DFT results

Mg2 Se5 Ti2 (C2/c) was studied in r2SCAN+rVV10, where its theoretical least direct gap equals 0.13 eV.

Bi2O3 (P-421c) was studied in hybrid DFT (HSE06), where its theoretical least direct gap equals 2.68 eV. Measurements on it find a band gap of 2.58 eV (β, tetragonal).

S2 Te1 (P$\bar{3}$m1) was studied in hybrid DFT (HSE06), where its theoretical least direct gap equals 0.84 eV.

Co2 F7 La1 (P2$_1$) was studied in r2SCAN+U, where its theoretical least direct gap equals 3.86 eV.